| compound | symmetry | case | theory | result |
|---|---|---|---|---|
| AuEuAs | P6₃/mmc | (101̄0) slab, terminated by AuAs over 2 Eu | r²SCAN | outer atoms move out from slab middle (Au) 0.01 Å; outer atoms move out from slab middle (As) -0.17 Å |
| Al₅Ba₄ | P6₃/mmc | (101̄1) slab, terminated by Ba over Al (out of 3 Al), Ba, Al, Al, Ba, 2 Al (out of 3 Al) and Ba | r²SCAN | outer atoms move out from slab middle (Ba) 0.10 Å |
| InHoBa₂Se₅ | Cmc2₁ | (010) slab, terminated by Se over InSe | r2SCAN+rVV10 | outer atoms move out from slab middle (Se) -0.03 Å |
| CrBeNd₃S₇ | P6₃ | (101̄0) slab, terminated by Nd over S, S and BeS | r²SCAN | outer atoms move out from slab middle (Nd) -0.27 Å |
| InBa₃Cl₃F₆ | P6₃/m | (314̄0) slab, terminated by 2 Cl over BaCl (out of BaClF₆), 2 F (out of BaClF₆), Ba, Ba, In, 2 Cl, BaClF₄ (out of BaClF₆), 6 F (out of BaClF₆) and Ba | r²SCAN | outer atoms move out from slab middle (Cl) -0.06 Å |
| LiZn(CO₃)(OH) | Pmn2₁ | (100) slab, terminated by LiZn(CO3)(OH) over LiZn(CO3)(OH) | r²SCAN | outer atoms move out from slab middle (Li) -0.10 Å; outer atoms move out from slab middle (Zn) -0.24 Å; outer atoms move out from slab middle (H) 0.21 Å; outer atoms move out from slab middle (C) 0.16 Å |
| BeS | P42/mnm | (100) surface, ending in Be over S | r²SCAN | outer atoms move out from slab middle (Be) -0.51 Å |
| Cd₂HgS₃ | Cmc2₁ | (110) slab, terminated by HgCdS₂ over Cd₂S₂ | r2SCAN+rVV10 | outer atoms move out from slab middle (S) 0.11 Å; outer atoms move out from slab middle (Hg) -0.30 Å; outer atoms move out from slab middle (Cd) -0.56 Å |
| WAl₂O₆ | P4₂/mnm | (110) slab, terminated by O (out of 3 O) over 2 O (out of 3 O) and Al₄W₂O₆ | r²SCAN | outer atoms move out from slab middle (O) 0.10 Å |
| ruthenium dioxide (RuO₂) | P4₂/mnm | (100) slab, terminated by O over Ru | r²SCAN | outer atoms move out from slab middle (O) 0.05 Å |
| W₁₇O₄₇ | P2/m | (102̄) slab, terminated by O over O | r²SCAN | outer atoms move out from slab middle (O) 0.18 Å |
| tantalum triselenide (TaSe₃) | P2₁/m | (001) slab, terminated by Se over Se and Se | r2SCAN+rVV10 | outer atoms move out from slab middle (Se) 0.10 Å |
| Ag₂P₂O₇ | C2/m | (110) slab, terminated by 2 O over Ag | r²SCAN | outer atoms move out from slab middle (O) 0.03 Å |
| TbCu4Au | F-43m | (100) surface, ending in half a plane of Au over 2 Cu | r²SCAN | outer atoms move out from slab middle (Au) -0.34 Å |
| VTi₂O₅ | C2/c | (100) slab, terminated by half a layer of VO over O | r2SCAN+U | outer atoms move out from slab middle (O) -0.03 Å; outer atoms move out from slab middle (V) -0.34 Å |
| NaCl-type ytterbium monosulfide | - | (110) slab, terminated by half a layer of YbS over YbS | r²SCAN | outer atoms move out from slab middle (Yb) -0.18 Å; outer atoms move out from slab middle (S) 0.01 Å |
| Ba2ReO5 | Pnma | (100) surface, ending in BaO2 (out of BaReO2) over O, Re (out of BaReO2) and BaO | r²SCAN | outer atoms move out from slab middle (O) -0.10 Å; outer atoms move out from slab middle (Ba) -0.21 Å |
| Al₃In₂Ba₃ | P6₃/mmc | (101̄0) slab, terminated by half a layer of Ba over 2 Al | r²SCAN | outer atoms move out from slab middle (Ba) -0.31 Å |
| TiAlN₂ | P4/mmm | (110) slab, terminated by TiAlN2 over TiAlN2 | r²SCAN | outer atoms move out from slab middle (Al) -0.10 Å; outer atoms move out from slab middle (Ti) -0.10 Å |
| Ti₄HfN₄ | I4/m | (001) slab, terminated by Ti4HfN4 over Ti4HfN4 | r²SCAN | outer atoms move out from slab middle (N) 0.10 Å; outer atoms move out from slab middle (Ti) -0.11 Å; outer atoms move out from slab middle (Hf) 0.00 Å |
| PbYb | P4/mmm | (101) slab, terminated by PbYb over PbYb | r²SCAN | outer atoms move out from slab middle (Yb) -0.03 Å; outer atoms move out from slab middle (Pb) 0.10 Å |
| Sn₆NiTm₂ | Cmmm | (110) slab, terminated by Sn over Tm | r²SCAN | outer atoms move out from slab middle (Sn) -0.05 Å |
| IrIn2 | Fddd | (010) surface, ending in In over Ir2In2 | r²SCAN | outer atoms move out from slab middle (In) 0.07 Å |
| magnesium sulfide (MgS) | F4̄3m | (110) slab, terminated by MgS over MgS | r²SCAN | outer atoms move out from slab middle (Mg) -0.35 Å; outer atoms move out from slab middle (S) 0.08 Å |